Computed values

formula	space group	functional	remark	result
Ag2 Al1 In1 O4	P-3m1	r2SCAN + SOC	The undoped crystal's own electrons and holes change the coefficient by 10 μV/K or more up to 10¹⁸ per cm³ at 900 K, and the second set's often at heavier doping and lower temperature too. Those values hang on the gap, and on giving electrons and holes the same relaxation time. r2SCAN usually makes a gap too narrow. HSE06 gives these bands a gap of 2.03 eV	intrinsic S at T = 900 K (DOS scattering model) -587 uV/K
Ag2 Ba1 P2 Sr1	P-3m1	HSE06 + SOC	-	intrinsic S at T = 600 K (DOS scattering model) 608 uV/K; intrinsic S at T = 900 K (DOS scattering model) 412 uV/K
Al4 C5 Zr2	R-3m	r2SCAN + SOC	The undoped crystal's own electrons and holes change the coefficient by 10 μV/K or more up to 10²¹ per cm³ at 300 K, up to 10²¹ at 600 K and up to 10²¹ at 900 K, and the second set's often at heavier doping and lower temperature too. Those values, of which some even have their sign reversed, hang on the overlap, and on giving electrons and holes the same relaxation time. r2SCAN can close a real gap. HSE06 gives these bands no gap	intrinsic S at room temperature (DOS scattering model) -18 uV/K; intrinsic S at T = 600 K (DOS scattering model) -44 uV/K; intrinsic S at T = 900 K (DOS scattering model) -59 uV/K
Ba1 Ge2 Rh2	I4/mmm	r2SCAN + SOC	The undoped crystal's own electrons and holes change the coefficient by 10 μV/K or more up to 10²¹ per cm³ at 300 K, up to 10²¹ at 600 K and up to 10²¹ at 900 K, and the second set's often at heavier doping and lower temperature too. Those values, of which some even have their sign reversed, hang on the overlap, and on giving electrons and holes the same relaxation time. HSE06 gives these bands no gap	intrinsic S at room temperature (DOS scattering model) 2 uV/K; intrinsic S at T = 600 K (DOS scattering model) 5 uV/K; intrinsic S at T = 900 K (DOS scattering model) 8 uV/K